Computed values

[r2SCAN+D3(BJ)] ordered ReS0.5Te1.5 [P-1, triclinic], two-dimensional (2D) nanosheet, number of layers: 2: hole eff. mass (directional harmonic avg.) = 2.257 m_e
[HLE16] HgMg2CdTe4 [Cm, monoclinic]: hole eff. mass (directional harmonic avg.) = 0.342 m_e
[vdW-DF-cx] monoclinic magnesium tungstate, substitutional scandium impurity at the magnesium site, substituted fraction x = 1/4 (remark: doubtful: it includes the strain energy of another functional's geometry): substitutional energy = -1.24 eV
[HSE06] MgZrPtPd [F-43m, cubic], (110)-oriented surface, t_film = 11.4 Å (remark: doubtful: it includes the strain energy of another functional's geometry): surface energy = 1.40 J/m^2
[MACE-MPA-0 (machine-learned potential)] Ba2CoN2 [C2/m], (010) surface, 5.6 Å film: surface energy = 0.25 J/m^2
[rev-vdW-DF2] Ba8RhAu4 [R-3m, rhombohedral], neutral rhodium-on-gold antisite (site 1 of 2), supercell of 26 atoms: density of states within about 0.4 eV of the Fermi energy = 0.716 states/eV per atom
[DD-PBE0] ZnMn3O7 [R-3, rhombohedral], neutral vacancy on the oxygen sublattice (next to 3 Mn), supercell of 44 atoms (remark: not the ground state): computed occupied-unoccupied gap = 1.466 eV, total spin moment ms of the cell = 38 μ_B, highest spin moment of any atom = 3.255 μ_B
[HSE06] Sr3InCrO6 [R-3c, rhombohedral], substitutional silicon impurity at the indium site, substituted fraction x = 1/4 (remark: not the ground state; doubtful: the moment doesn't fit the electron count, so bands are partly filled on this k-mesh): computed largest gap near EF = 3.293 eV, computed occupied-unoccupied gap = 0.000 eV, total spin moment ms of the cell = 12 μ_B, highest spin moment of any atom = 2.582 μ_B
[HSE06] NpPd2Si2 [I4/mmm] (remark: not the ground state): density of states within about 0.2 eV of the Fermi energy = 0.515 states/eV per atom, spin polarisation of the electronic states near the Fermi level = -10.16 %, highest spin moment of any atom = 3.700 μ_B
[PET-MAD-S 1.6 (machine-learned potential)] YCuAl [P-62m, hexagonal]: formation enthalpy = -0.50 eV/atom
[HSE06] Ag2AlBO4 [I-4, tetragonal], (100)-oriented surface, t_film = 7.2 Å: ionisation energy = 6.07 eV
[r²SCAN] Be2Pr2GeO7 [P-421m], (100) surface, 3.8 Å film (remark: not the ground state): surface energy = 1.25 J/m^2